Calculated properties

## α-quartz SiO<sub>2</sub>(10-10) surface with 7.6 vicinal Si-OH groups per nm², etch step (*O)SiF3 + HF(g) + NH3(g) → *OH + NH3(g) + SiF4(g) (HF breaking the last Si-O back bond, with NH3 as the proton's relay; once the site has reacted with 2 HF), 1.31 nm² surface cell
r2SCAN+rVV10 results
remark: not checked against measurements; a proton is already shared or passed in the adsorbed state
total binding energy of the two coadsorbed reactants relative to the free molecules and surface (negative if bound): -1.81 eV

## NH<sub>2</sub>/NH-terminated β-Si<sub>3</sub>N<sub>4</sub>(0001) (6.0 NH<sub>2</sub>/nm², 6.0 NH/nm²), etch step (*N)Si(OH)3 + H2O(g) + H2O(g) → *NH + H2O(g) + Si(OH)4(g) (H2O breaking the last Si-N back bond, with a second H2O as the proton's relay; once the site has reacted with 2 H2O), 1.50 nm² surface cell
HSE06-D3(BJ)//r2SCAN+rVV10 with a CCSD(T) cluster correction results
remark: not checked against measurements
total binding energy of the two coadsorbed reactants relative to the free molecules and surface (negative if bound): -1.11 eV
E(separated products) − E(separated reactants): -0.01 eV
ΔE<sub>rxn</sub> from isolated reactants to adsorbed products (before desorption): -1.46 eV
E<sub>des</sub> (both gaseous products together): 1.45 eV